Computed values

Ga1 Ni4 Zr1 [No. 216] by r²SCAN+SOC => density of states within about 0.4 eV of the Fermi energy 0.793 states/eV per atom
Fe1 La2 O6 Zn1 [No. 148], neutral Fe-on-Zn antisite, simulation box of 40 atoms by WC (remark: doubtful: the result may owe much to the strain of another method's geometry) => density of states within about 0.4 eV of the Fermi energy 0.374 states/eV per atom, spin polarisation in the vicinity of the Fermi level -52.39 %, cell spin magnetic moment 18.05 Bohr magnetons, largest atomic spin magnetic moment 3.764 Bohr magnetons